DFT results

crystal, symmetry, case, theory, result
trigonal CdZnO₂, P3m1, "Mg-for-Zn substitution, with 25% magnesium", r2SCANh, computed largest energy gap near the Fermi level 1.414 eV; computed E_LUMO − E_HOMO 1.414 eV
trigonal CdHgTe₂, P3m1, "Al-for-Hg substitution, 1/9 substitution", DFT (LDA), "lattice parameter a 4.564 Å; c lattice constant 7.388 Å; doped-site bond distance d_avg, averaged over the 4 nearest neighbours 2.643 Å; lattice volume change on a per-atom basis -0.295 %"